We ran r2SCAN on the (02-21) facet of Nb7C6 (R-3, No. 148) and found that its work function is 3.4 eV. When the (21-30) facet of Zr2Ga (P63/mmc, No. 194) is calculated with r2SCAN, the work function is 3.8 eV. We ran r2SCAN on the (0001) facet of AcGe3 (R-3m, No. 166) and found that its work function is 3.2 eV. We ran r2SCAN on the (201) surface of PtCd (P4/mmm) and found that its work function is 4.3 eV. We ran r2SCAN on the (0001) facet of Mg2Ti2N (P-3m1, No. 164) and found that its work function is 4.2 eV. When the (112) facet of Pt2NiAl (I4/mmm, No. 139) is calculated with r2SCAN+rVV10, the work function is 5.0 eV. When the (10-10) surface of WTc3 (P63/mmc) is calculated with r2SCAN, the work function is 4.5 eV. When the (10-12) facet of Ta4SiC3 (P63/mmc, No. 194) is calculated with r2SCAN, the work function is 3.8 eV. When the (011) facet of TiSbTe (Immm, No. 71) is calculated with r2SCAN, the work function is 4.9 eV. When the (20-21) facet of MnGe (P63/mmc, No. 194) is calculated with r2SCAN, the work function is 4.4 eV. When the (102) facet of CoTe3 (P21/c, No. 14) (spin polarisation off) is calculated with r2SCAN+rVV10, the work function is 4.7 eV. When the (121) facet of ZrFe4Si2 (Pnnm, No. 58) is calculated with r2SCAN, the work function is 4.3 eV. When the (105) facet of CaPt2Al2 (I4/mmm, No. 139) is calculated with r2SCAN, the work function is 3.6 eV. When the (21-30) facet of Hf9W4S (P63/mmc, No. 194) is calculated with r2SCAN, the work function is 3.4 eV. We ran r2SCAN on the (0001) facet of AgTi3S6 (P-31m, No. 162) and found that its work function is 4.2 eV. We ran r2SCAN on the (331) facet of HgPb3 (Pm-3m, No. 221) and found that its work function is 3.9 eV. We ran r2SCAN on the (010) facet of Ti3Mo2Tc2 (Cmcm, No. 63) and found that its work function is 4.4 eV. We ran r2SCAN on the (310) facet of anti-rutile Ti2N and found that its work function is 4.1 eV. When the (100) facet of Sc4Ru3In (P4/mmm, No. 123) is calculated with r2SCAN, the work function is 3.9 eV. We ran r2SCAN on the (331) facet of IrCuBe2 (Fm-3m, No. 225) and found that its work function is 4.9 eV. When the (211) facet of Sc2AlSi2 (P4/mbm, No. 127) is calculated with r2SCAN, the work function is 4.1 eV. When the (111) facet of L12 Fe3Pt is calculated with r2SCAN, the work function is 4.9 eV. We ran r2SCAN on the (103) facet of La3Mo2N6 (I4/mmm, No. 139) and found that its work function is 2.5 eV. When the (10-10) facet of MAX-phase Nb2GeC is calculated with r2SCAN, the work function is 4.0 eV. When the (111) facet of Pd6Ga2B (Fm-3m, No. 225) is calculated with PBEsol, the work function is 5.1 eV. We ran r2SCAN+rVV10 on the (331) facet of ZrTaOs2 (Fm-3m, No. 225) and found that its work function is 3.9 eV. We ran r2SCAN+rVV10 on the (01-12) surface of BaSrIr (R-3m) and found that its work function is 2.4 eV. When the (20-3) facet of Y2ThNi2 (C2/m, No. 12) is calculated with r2SCAN, the work function is 2.9 eV. We ran r2SCAN on the (111) facet of PdSe (P42/m, No. 84) and found that its work function is 5.0 eV. When the (001) facet of Zr3N4 (P21/m, No. 11) is calculated with r2SCAN, the work function is 4.7 eV. When the (100) facet of Ba3AlN3 (P21/c, No. 14) is calculated with r2SCAN+rVV10, the work function is 1.9 eV. When the (011) facet of LaPd3Si (Imma, No. 74) is calculated with r2SCAN, the work function is 4.1 eV.